First-principles data

We ran r²SCAN+D4 on In2Se7 (P21/c, no. 14) and found that its rigidity modulus is 8 GPa and its E-modulus is 20 GPa.
We ran r²SCAN on NaY7Si8 (Pmmn) and found that its bulk modulus is 78 GPa.
We ran r²SCAN+rVV10 on Y3N2 (R-3m) and found that its ΔE_f is -1.6 eV atom⁻¹.
We ran QSGW with the vertex on CsInF3 (Fm-3m, no. 225) and found that its vertex-corrected QSGW band gap is 6.26 eV and its vertex-corrected QSGW direct band gap is 6.58 eV.
We ran r²SCAN on Cs3SbO4 (Pmmn, no. 59) and found that its theoretical E_gap is 3.5 eV.
When a single copper impurity atom in W4Al (I4/m, no. 87) is calculated with r²SCAN, the E_sol(Cu) is 1.15 eV, the copper solution energy E_sol at saturation is 1.34 eV, the misfit volume of Cu is -3.2 Å^3 and the ΔH_sol(saturation) − ΔH_sol(elemental reference) is 0.19 eV.
When CaY3Sb4S12 (10-1) (Pm, no. 6) is calculated with r²SCAN+rVV10, the surface energy γ is 0.4 J m⁻².
We ran r²SCAN0 on Sr7EuMg8O16 (Pm, no. 6) and found that its theoretical E_gap is 3.1 eV.
When LaReOsSi2 (I-4m2, no. 119) is calculated with r²SCAN, the mean formation energy of a set of vacancies is 2.31 eV.
We ran HSE06 on ordered Na0.5Li1.5CaZrF8 (P-4, no. 81) and found that its net magnetization is 0.0 μB per atom.
We ran r²SCAN on Zr5AgIn2 (101) (I4/mcm, no. 140) and found that its vacuum work function is 3.8 eV.
When BaCu2SiTe4 (P3121, no. 152) is calculated with r²SCAN, the rigidity modulus is 22 GPa and the E-modulus is 57 GPa.
When Ba2Sr2Ni8V8O31F (P1, no. 1) is calculated with r²SCAN+U, the rigidity modulus is 49 GPa and the E-modulus is 127 GPa.
We ran r²SCAN on CaLaSc3RuSn2 (P4/mmm, no. 123) and found that its cell volume per atom is 26 Å^3/atom.
We ran r²SCAN on CoNi2 (R-3m, no. 166) and found that its net magnetization is 1.1 μB per atom.
We ran r²SCAN on Ni8Al2Si (118) (I4/mmm, no. 139) (spin-paired calculation) and found that its surface energy γ is 2.2 J m⁻².